{"formula": "Sr2ZrTaO6", "sg": "P4/mmm", "xc": "GGA-PBE", "remark": "doubtful: it includes the strain energy of another functional's geometry", "formation enthalpy [eV atom⁻¹]": -3.08}
{"formula": "BiSbTe3", "sg": "R3m", "xc": "rev-vdW-DF2", "formation enthalpy [eV atom⁻¹]": -0.18}
{"formula": "Co3Cu4Pt", "sg": "P3m1", "xc": "GGA-PBEsol", "formation enthalpy [eV atom⁻¹]": 0.08}
{"formula": "SnPb3Se3Te", "sg": "P4mm", "xc": "r²SCAN", "remark": "doubtful: it includes the strain energy of another functional's geometry", "formation enthalpy [eV atom⁻¹]": -0.55}